Si(100)-(2×1), with one I on each dimer atom, etch step (*Si)2(*SiI)SiI + I2(g) → (*Si)2SiI2 + *SiI2 (I2 breaking the Si-Si dimer bond), 1.18 nm² cell | transition-state theory on rev-vdW-DF2//r2SCAN+rVV10 (remark: r2SCAN+rVV10 missed its lab check on barriers; a lower path may exist; includes the strain of a crowded layer) | base-10 logarithm of the forward rate per unoccupied site in s⁻¹, from the gas at 1 Torr, 25 °C: -39.8 | base-10 logarithm of the forward rate per unoccupied site in s⁻¹, from the gas at 1 Torr, 250 °C: -21.9 | base-10 logarithm of the forward rate per unoccupied site in s⁻¹, from the gas at 1 Torr, 600 °C: -12.2 | base-10 logarithm of the forward rate constant in s⁻¹ at 25 °C, with the adsorbed state as the initial state: -34.5 | base-10 logarithm of the forward rate constant in s⁻¹ at 250 °C, with the adsorbed state as the initial state: -14.3 | base-10 logarithm of the forward rate constant in s⁻¹ at 600 °C, with the adsorbed state as the initial state: -3.5